Crystal & Case & Method & Remark & kB T² d ln k_fwd/dT at 250 °C [eV] & log10(kf/s⁻¹) at 250 °C & log10 of the forward turnover frequency in s⁻¹ at 250 °C, neglecting the reverse reaction \\
\hline
clean W(110) & reaction CH3S* → CH3* + S* at a full inhibitor layer of methanethiol (bound by MeSH → CH3S* + ½ H2; 8.1 per nm²), in-plane cell area 1.48 nm² & transition-state theory on optB88-vdW//r²SCAN+rVV10 & r2SCAN+rVV10 missed its lab check on layers' densities and losses; a higher saddle may lie on the way; other bonds change too & 0.88 & 4.6 & 4.6 \\